DFT results

## near-interfacial V_Ge center in an Al2O3-on-Ge(001) stack, Al2O3/Ge(001) interface 1 at the upper face of the Ge, 3.3 Å deep in Ge, site with Ge coordination number 4
HISS results
remark: one site in one model; includes a wider rearrangement of the stack; the defect moves or rebonds away from this site; its rebonding leaves an atom further out short of a bond; not converged with the cell's size; a charge may be bound only by the small cell; the same calculation in HSE06 missed its lab check
thermodynamic transition level ε(0/-1) relative to the Ge valence band maximum: 0.60 eV

## alpha-As2Te3 (C2/m), Se on Te's site, on the 4i site with 3 As neighbours at a mean 2.80 Å, in the growth that favours it most, with chemical potentials relative to the elements of -0.23 eV for Se and -0.01 eV for Te
r2SCAN+rVV10 with HSE06 band edges results
remark: not checked against measurements
defect formation energy at the valence band maximum (q = +2): 0.50 eV
defect formation energy at the valence band maximum (q = 0): 0.09 eV

## single interstitial Sn atom in a-W39Si23N38, relaxed from the largest voids, site-averaged
r2SCAN results
remark: a learned potential made the glass
net atomic charge of Sn at its resting site from Bader analysis: 0.94 e
Sn Bader volume at the local minimum: 18.4 Å^3
magnetic moment on Sn at its relaxed site: 0 Bohr magnetons
nearest-neighbor distance of Sn in the relaxed structure: 2.13 Å

## reaction Si2H6* → 2 SiH3* on Ni/Si-terminated NiSi(111) precovered with 0.6 iPr-dad per nm², 1.54 nm² cell, iPr-dad: 1,4-diisopropyl-1,4-diazabutadiene
optB88-vdW//rev-vdW-DF2 results
remark: not checked against measurements; an adsorbed state may be short-lived
reaction energy for separately adsorbed reactants and products: -1.63 eV

## surface-hydroxylated α-Al2O3(0001) with bridge-bonded OH at an areal density of 15.3 nm⁻², band of the Al-O stretch of OH bonded to two Al (one mode per cell) at the reacting site before the step O-HfCl3* + H2O → O-HfCl2(OH)* + HCl (earlier: HfCl4 binds at O-H and loses Cl as HCl), computational cell 1.4 nm² in area
r2SCAN+rVV10 results
mean bond length ⟨r⟩ of the stretching bonds: 1.801 Å
longitudinal Cartesian force constant between the bonded atoms: 11.8 eV/Å²

## pristine GaN(10-10), surface N atom (bonded to H and 3 Ga; level with the adsorbate-free surface's top heavy atom) beside reacted iPrOH (split into C3H7O (on Ga) and H (on N)), adsorbed at a surface density of 1.01 × 10¹⁴ per cm²
HSE06 ΔSCF on r2SCAN+rVV10 geometries results
remark: its lab check passed, but had no case like this; other products may be lower
N 1s binding energy (referenced to the vacuum level of the adsorbate-free surface, calibrated to one measured line): 402.57 eV
N 1s BE shift from the substrate signal: 0.78 eV

## amorphous oxide with a metal composition of In:Ga:Zn = 1:4:1, O atom (neighbours Ga at 1.86 Å (which has 4 O), Ga at 1.94 Å (4 O), Zn at 2.07 Å (5 O), In at 2.35 Å (6 O); 3.4 Å from the defect) at an O vacancy holding one H (charge -1; as H on metal; the missing O was bonded to 1 In and 2 Ga; nearest metals In at 1.8 Å, Ga at 1.8 Å, Ga at 2.4 Å, Ga at 3.2 Å and Ga at 3.3 Å)
r2SCAN ΔSCF results
remark: not checked against measurements; a learned potential made the glass; metals trap two of the electrons, and in HSE06 such forms are almost never as stable as charge +1; without the cell's charged background, about 0.2 eV higher per unit of positive charge
O 1s XPS binding energy shift vs. the mean over O atoms in the defect-free film: -0.04 eV

## reaction Rh(EtCp)(chd)* → Rh(cyclo[C(CHCH3)CHCHCHCH])(chd)* + H* on Rh(211) precovered with 1.1 (EtCp) per nm², 1.78 nm² cell, chd: 1,3-cyclohexadiene
harmonic transition-state theory on optB88-vdW//rev-vdW-DF2 results
remark: the same calculation in rev-vdW-DF2 missed its lab check on clean surfaces' barriers; DFT didn't follow the whole path; may be too fast, as any rise to the separated fragments isn't counted
decadic logarithm of the reactive sticking coefficient at 300 °C in the absence of blocking by the layer: 0.0